Experimentally, TlInTe2 (TlSe type, I4/mcm) at ambient pressure has a thermal conductivity of 0.5 W/(m K). At the PET-OMAD-S (machine-learned potential) level, tetragonal thallium indium ditelluride (at 1.5 GPa) shows a mean lattice thermal conductivity at 300 K of 0.674 W/(m K), a lattice thermal conductivity across the c axis at 300 K of 0.487 W/(m K), a lattice thermal conductivity along the c axis at 300 K of 1.048 W/(m K) and a mean lattice thermal conductivity at 300 K with a single isotope of each element of 0.677 W/(m K).
According to LDA, NbHfS4 (space group #187) has a lowest optical phonon at the zone centre (negative if imaginary) of 24.14 cm⁻¹.
According to PBEsol, ordered LiBaP0.5As0.5 (space group #187) (remark: without LO-TO splitting) has a top optical phonon of 359 cm⁻¹.
At the r2SCAN level, Pd2CuSn4 (space group #166) (strained +3.6% in shear between [0001] and [1-100]) (remark: without LO-TO splitting) shows a top optical phonon of 214 cm⁻¹.
At the r2SCAN level, B2PAs (space group P-4m2) (at 8 GPa) shows a lowest optical phonon at the zone centre (negative if imaginary) of 260.7 cm⁻¹, a mean lattice thermal conductivity at 300 K of 522.0 W/(m K), a lattice thermal conductivity across the c axis at 300 K of 558.3 W/(m K), a lattice thermal conductivity along the c axis at 300 K of 449.5 W/(m K) and a mean lattice thermal conductivity at 300 K with a single isotope of each element of 567.0 W/(m K).
According to PBEsol, CsRbSn2O3 (space group #166) has a volume of 24.5 Å³ per atom.
At the PBEsol level, ZnTiO3 (zinc metatitanate) (space group #36) (remark: doubtful) shows a mean electron mass of 2.08 electron masses.
According to PBEsol, FeRh2In (space group #166) (biaxial ε_∥ = +2%, (0001) plane) (remark: not the ground state) has a volume of 15.0 Å³ per atom.